DFT results

Crystal; Symmetry; Functional; Hydrostatic bulk modulus [GPa]
SbSeF; P3m1; r2SCAN+rVV10; 27.0